## HfAuCu4 in F-43m
HSE06 results
computed band gap: 0.00 eV

## Ca2SnO4 in Pnma
r²SCAN+D3(BJ) results
computed band gap: 3.07 eV
measured: Ca2SnO4 (Pbam): band gap = 5.05 eV

## ZnSiPSb in Cc, +1.5% biaxial strain in the (001) plane
r²SCAN+D3(BJ)-ATM results
computed band gap: 0.94 eV

## LaZn2P2 in I4/mmm
optB88-vdW results
computed band gap: 0.00 eV

## Hg2Zn2Se3Te in Cm
optPBE-vdW results
computed band gap: 0.00 eV

## Rb2Li2SSe in P4mm
BLYP results
computed band gap: 2.44 eV

## Ba3SrHf4O12 in Amm2, +1.2% biaxial strain in the (001) plane
HSE12 results
computed band gap: 5.82 eV

## ZnGePAs in Cc
WC results
computed band gap: 0.72 eV

## SiO2 in P6_322, +1.12% shear strain between [11-20] and [1-100]
r²SCAN results
computed band gap: 6.17 eV
measured: unstrained SiO2 (phase not stated): band gap = 9.0 eV (indirect)

## Cr2Mn in Cmcm, -0.8% biaxial strain in the (010) plane
HSE06 results
computed band gap: 0.00 eV

## GaAl3P3Sb in Amm2
HSE06 results
computed band gap: 1.01 eV

## Li2AgIn in F-43m
HSE06 results
computed band gap: 0.00 eV

## MgRuPtAl in F-43m
HSEsol results
computed band gap: 0.00 eV

## Sn2PbGeSe8 in P2/m, +1.5% shear strain between [100] and [010]
LDA results
computed band gap: 0.00 eV

## BaSrPCl in R3m
DD-PBE0 results
computed band gap: 2.36 eV

## Nb2Mo3 in I4/mmm
HSE06 results
computed band gap: 0.00 eV